crystal, space group, system, method, remark, result
β-Si3N4(0001) with 6.0 F and 6.0 NH per nm², -, "etch step (*N)2(*NH)SiF + HF(g) + HF(g) → (*N)(*NH)SiF2 + *NH + HF(g) (HF breaking the Si-N back bond (to *N), with a second HF as the proton's relay), 1.50 nm² cell", transition-state theory on HSE06-D3(BJ)//r²SCAN+rVV10 with a ωB97M-V cluster correction, r2SCAN+rVV10 missed its lab check on barriers; the saddle may be that of another motion; this method's largest rise lies between other states, log10(k/s⁻¹) for barrier crossing from the adsorbed state at 25 °C -4.5; log10(k/s⁻¹) for barrier crossing from the adsorbed state at 250 °C 2.3; log10(k/s⁻¹) for barrier crossing from the adsorbed state at 600 °C 5.9
interstitial O in amorphous In-Ga oxide (In:Ga = 1:5), -, "at a site where it rests at charge 0 as a peroxide ion, with O bonded to Ga at 1.86 Å, Ga at 2.35 Å, and O bonded to Ga at 2.04 Å, Ga at 2.19 Å, In at 2.32 Å, Fermi level at the conduction band minimum, against ½O2", r²SCAN, "a learned potential made the glass; not checked against measurements, and a related check on crystals missed; a single hole may be bound too weakly; one site in one model; includes a lasting rearrangement of the glass", energy required to form the defect in charge state -1 -0.30 eV
adsorbate-free α-Al2O3(1-102), -, "etch step *AlF2 + HF(g) → *AlF2-F + H (on 1 O), where F is shared with Al (HF splitting its H-F bond; once the site has reacted with 2 HF), periodic slab with a lateral area of 1.22 nm²", r²SCAN+rVV10, the saddle covers only a later part of the step; charges from the smooth valence density, Bader charge of the reacting Al atom at the transition state 2.51 e; Bader charge of the reacting O atom at the transition state -1.54 e; Bader charge of the reacting F atom at the transition state -0.86 e; Bader charge of the reacting H atom at the transition state 0.69 e
SiH3CH3/Si-terminated NbSi2(10-12) with an Br precoverage of 6.5 nm⁻², -, simulation cell of 1.53 nm² in the surface plane, optB88-vdW//rev-vdW-DF2, the same calculation in rev-vdW-DF2 missed its lab check on clean surfaces; the surface itself rearranges; an adsorbed state may be short-lived, adsorbate binding energy (negative = attractive) -0.37 eV
H-terminated Ge(111) with one H per top-layer Ge atom, -, "etch step (*Ge)GeCl3 + H(g) → *Ge• + GeHCl3(g) (H• breaking the last Ge-Ge back bond), lateral cell area of 1.25 nm²", r²SCAN+rVV10, not checked against measurements; its electronic state is in doubt, "ΔE_r from isolated reactants to desorbed products -0.60 eV; energy change from the separated reactants to the products as adsorbed, desorption not included -0.87 eV; desorption energy of the volatile product 0.27 eV"
GaInO4Zn, No. 160, "Ta_{Zn}, ordered approximant, +3 charged defect, excl. free-carrier scattering, directional avg.", r²SCAN + T-matrix and Boltzmann transport, "this method missed its lab check on dopants that give free carriers; the defect's scattering is probably a little low; the real, disordered material conducts heat much less well", number density of defects degrading the 300 K lattice thermal conductivity by 50% 3.3e+20 cm^-3
rutile GeO2, -, "W_{Ge}, total spin moment of 0 μB in the +2 charge state and 1 μB in the +1 charge state", HSE, -, double donor level (1+/2+) above E_v 1.51 eV; double donor level (1+/2+) below E_c 2.27 eV
"bare, unpassivated (101) surface of the anatase polymorph of TiO2", -, "F atom (in F3Si; bonded to Si; one of 2 alike) of reacted SiF4 (split into F3Si (on O and Ti) and F (on Ti)), adsorbed at an areal density of 0.86/nm²", HSE06 ΔSCF on r²SCAN+rVV10 geometries, not checked against measurements; other products may be lower, F 1s BE shift (reference: F attached to Si in SiF4 vapor) -2.04 eV
"GaN(10-10) with one OH on each top Ga and one H on each top N, after adsorption of 8.1 HCl per nm²", -, "removal of one surface atom as GaCl3(g), lateral cell area of 0.99 nm²", r²SCAN+rVV10, "not checked against measurements; a rebuilt layer, which a real surface needn't reach; an upper bound", "energy of removal at the most favourable site found, using surface ligands where any are needed 2.05 eV"
cyclo[CH2CH2CHCHCH2CHCHCH] adsorbed on Al/Cu-terminated θ-CuAl2(101), -, -, RPBE//rev-vdW-DF2, the same calculation in rev-vdW-DF2 missed its lab check, formation energy ΔE_f with respect to gaseous CH4 and H2 9.99 eV
amorphous oxide with a metal composition of In:Ga:Zn = 1:4:1, -, "Ga atom (bonded to 4 O at 1.82 to 1.87 Å) (the higher in coupling of 2 such), defect-free quenched configuration #8", r²SCAN, such values missed their lab check; a learned potential made the glass, NQCC C_Q for Ga-71 13.3 MHz; η_Q 0.50
HfO4Zr, No. 7, "Ta_{Hf}-Al_{Hf} pair, polar orthorhombic phase, Hf and Zr in alternate (001) planes, charge -1, spin 1/2, about C1 symmetry, nucleus: Zr with 7 O at 2.02 to 2.31 Å, 3.43 Å from the atom with the most spin", HSE, -, Voronoi spin population of the atom 0.010 electrons; spin-up minus spin-down s occupation in the atom's PAW sphere 0.002 electrons; d-projected spin magnetization within the atom's PAW sphere 0.008 electrons
Zr in place of one Si atom in the top plane of the Co/Si-terminated CoSi2(110) surface, -, -, RPBE on rescaled rev-vdW-DF2 geometries, the same calculation in rev-vdW-DF2 missed its lab check on pure metals, "substitution energy E_sub (Zr on the Si site, elemental solid reference states) -0.23 eV; segregation energy E_seg with respect to the same type of site at a depth of 3.8 Å (negative if this site is favoured) -0.65 eV"
a Si dangling bond (backed by two Si and one O) near the interface of HfSiO4 on Si(001), -, "0.7 Å into the Si from interface 1, the upper (001) face of Si against HfSiO4, total charge 0, reaction: among the atoms of Si• + HCl, a step that breaks O-Hf and O-H and forms Si-H and Si-Cl", HISS, one path at one site in one model; not checked against measurements, energy change from the isolated neutral dangling bond and gaseous HCl to the final state -0.01 eV
hexagonal La2O3, P-3m1, "Sn on La's site, net spin 0 μB at charge +1 and 1 μB at charge 0, in a metastable form at charge 0", HSE, one charge is never the lowest (negative U); one vibration describes it poorly; from an extrapolated curve; such values missed their lab check, Huang–Rhys factor S for relaxation in charge state 0 from the geometry of charge state +1 88
HfO2, Pca21, "Sc on Hf's site next to interstitial H, charge 0, C1 symmetry, local vibrational mode: the 2nd highest of 3, a bend or wag of H across its bond to O", PBEsol at r²SCAN's lattice, -, mode frequency (harmonic) 858 cm^-1
"vacancy-compensated Gd-doped Pca2₁ HfO2, Gd on 12.5% of cation sites and vacancies on 3.12% of O sites", -, "(111) film, 0% biaxial strain, one Hf28Gd4O62 SQS, lowest-barrier unconstrained switching path found, 32 f.u.", GGA-PBEsol, not checked against measurements, polarization switching barrier 37.4 meV per formula unit
SiH3CH3 adsorbed on Ru/Si-terminated CsCl-type RuSi(110) precovered with 3.1 PF3 per nm², -, simulation cell of 0.97 nm² in the surface plane, rev-vdW-DF2, it may split as it lands, Bader net charge Q_ads 0.16 e; adsorbate-induced work function change -0.38 eV; highest harmonic vibrational frequency of the adsorbate 3044 cm^-1
"Si-substituted cubic SrTiO3 (Pm-3m) ([Si] = 6.2×10²⁰ cm⁻³, 3.7% of Ti sites)", -, "periodically repeated neutral dopants, lattice constants fixed at the undoped r2SCAN values, no SOC", r²SCAN, not checked against measurements, "doped-to-undoped conduction band velocity ratio at the filling level for one electron per dopant, corrected for supercell band folding 0.99; conduction-band spectral weight after unfolding, at the energy one electron per impurity atom would reach 90 %; site-projected CB weight on Si (at the filling level for 1 electron/dopant) 0.0 %; host CB weight on the substitution site before doping (at E_F for one electron per dopant) 3.6 %"
Rh solute at the Σ5(310)[001] STGB in bcc Mo, -, "solute swapped for a Mo atom 1.2 Å from the plane of the boundary, one per 0.78 nm² of boundary area", r²SCAN, this method missed its lab check, "ΔE_seg (bulk Mo substitutional reference, negative = exothermic segregation) -0.86 eV"
zincblende SeZn, -, "Li_{Zn}, q = -1", r²SCAN, "such values missed their lab check, which had only other elements", "initial-state Se 3d BE shift vs. the perfect crystal (avg. of 4 atoms, 2.5 Å from defect center) -0.82 eV; initial-state Zn 2p BE shift vs. the perfect crystal (avg. of 12 atoms, 4.0 Å from defect center) -0.39 eV"
reaction Pt(CH3)3Cp(g) + 73/8 O2(g) → Pt(s) + 8 CO2(g) + 19/4 H2(g) + 9/4 H2O(g), -, -, CCSD(T) with measured sublimation enthalpies, -, "change in enthalpy on reaction, ΔH, at 298 K -40.38 eV"
elementary step SiH3CH3* → SiH2CH3* + H* on TaSi2(10-12) (Si termination) with CH3O pre-adsorbed at 7.9 per nm², -, simulation cell of 1.53 nm² in the surface plane, rev-vdW-DF2, "this method missed its lab check on clean surfaces' barriers; the surface itself rearranges; the layer rearranges into a lower form than its reference; an adsorbed state may be short-lived; it may split as it lands; the layer has a lower arrangement that the search missed; counts from the reactant's rearranged layer; the top may be too high, as its layer is in a higher form than the reactant's; the search may have missed a lower arrangement of the layer; may include a further rebuilding of the surface; the barrier may be far too high, as the top wasn't joined to the reactant; no saddle, as the path falls straight to the products", "maximum energy along the proposed reaction path, relative to the adsorbed reactant 0.37 eV"
N2 on η2-CuAl(001) with mixed Al/Cu termination (cell axes ordered b < c < a), -, -, RPBE//rev-vdW-DF2, the same calculation in rev-vdW-DF2 missed its lab check, adsorbate binding energy (negative = attractive) 0.11 eV; formation energy ΔE_f with respect to gaseous NH3 and H2 1.72 eV